Crystal; Space group; Functional; Formation energy [eV per atom]
Zr8SnSi7; P-1; r²SCAN; -0.9
orthorhombic SrCu2GeSe4; Ama2; r2SCAN+rVV10; -0.8